Simulation summary

NiWSb2 (P63/mmc) / r2SCAN+rVV10 / mean atomic volume 18.5 A^3/atom
Nb₃CrAl₂C₂ (P3m1, #156) / AM05 / density of states N(E) averaged over approximately EF ± 0.2 eV 0.438 states/eV per atom
Be2Si2NAs3 (C2) / HSE06 hybrid DFT / computed Eg 1.42 eV
Zn₂SSe (Cm, #8) / r2SCAN meta-GGA / relative energy taking the Cm atomic ordering with 44% unlike-species pairs as zero 1.235 meV per atom
Hg3SbI3 (Pm) / DFT (PBEsol) / mean atomic volume 37.7 A^3/atom
NbSi (Cmmm, #65) / DFT (PBEsol) / mean atomic volume 15.4 A^3/atom
C₆H₁₀S₆ (C2, #5), pressurized to 6 GPa / r2SCAN+D3(BJ) / electron effective mass m* 1.46 m0
CrMn3Ni2 (Amm2), +0.8% biaxial strain in the (001) plane / PET-OMAD-S (machine-learned potential) / strain energy 1.478 meV per atom / average in-plane stress (tensile positive) 2.841 GPa
AlH₂Br (C2/m, #12) / rev-vdW-DF2 (remark: doubtful: it relaxed to a cell whose proportions differ from the given one's by over 8%) / computed Eg 4.13 eV
SnHg₃Se₂Te₂ (Cmm2, #35) / WC (remark: doubtful: it relaxed to a cell whose proportions differ from the given one's by over 8%) / mean atomic volume 31.1 A^3/atom
MnAu₆Ag₂ (C2/m, #12), (100) biaxial strain, ε = -1.2% / DFT (PBEsol) / mean atomic volume 16.5 A^3/atom
NbSe (P63/mmc), on the lattice of NbS / r2SCAN meta-GGA / density of states N(E) averaged over approximately EF ± 0.2 eV 0.598 states/eV per atom / mean Fermi speed 5.609 10⁵ m/s / modulus of rigidity (Hill average) 118.1 GPa / E_Hill 310.0 GPa / single-crystal elastic constant C11 333.7 GPa / single-crystal elastic constant C12 209.8 GPa
FeIn₄ (Im3̄m, #229) / HSEsol / degree of spin polarisation around EF -15.17 % / largest atomic spin magnetic moment 2.986 μB
Mg4SSe3 (Amm2), +3.6% biaxial strain in the (001) plane, other dimensions held / r2SCAN meta-GGA / computed minimum vertical band gap 2.990 eV
CrNi₄ (I4/m, #87) / r2SCAN meta-GGA / computed Eg 0.00 eV
Cs₂U₂O₇ (C2/m, #12) / DFT (PBEsol) (remark: without LO-TO splitting) / top zone-centre optical mode 759 1/cm